First-principles data

We ran optB88-vdW on Mg2NbO3 in C2/m, No. 12 (remark: doubtful: it includes the strain energy of another functional's geometry) and found that its energy of formation is -2.47 eV per atom.
When ScZn6Zr2 in P6/mmm, No. 191 is calculated with r²SCAN, the energy of formation is -0.37 eV per atom.
We ran PBEsol on Ca4O3Te in Pm-3m, No. 221 and found that its energy of formation is -2.03 eV per atom.
We ran BLYP on C2MoV in R3m, No. 160 and found that its energy of formation is -0.32 eV per atom.
We ran r²SCAN+SOC on CsNa2SSbSe3 in Cm, No. 8 and found that its energy of formation is -0.97 eV per atom.
When ClLaPbS2 in P2_1/m, No. 11 is calculated with r²SCAN+rVV10, the energy of formation is -1.82 eV per atom.
When MgPbSSe in C2/m, No. 12 is calculated with PBEsol, the energy of formation is -0.84 eV per atom.
When PtNi2Al3 in P4/mmm is calculated with HSE06, the energy of formation is -0.84 eV per atom.
We ran r²SCAN+D3(BJ) on TiW2MoS2Se6 in Pmm2 and found that its energy of formation is -0.83 eV per atom.
When Al3NiTi2 in R-3m, No. 166 is calculated with PBEsol, the energy of formation is -0.48 eV per atom.
When ordered Sn0.375Ge0.375Si0.25 in Pmm2, No. 25 is calculated with HSE06 (remark: doubtful: it includes the strain energy of another functional's geometry), the energy of formation is 0.11 eV per atom.
When BrHHg in P1, No. 1 is calculated with HSE06+D3(BJ), the energy of formation is -0.37 eV per atom.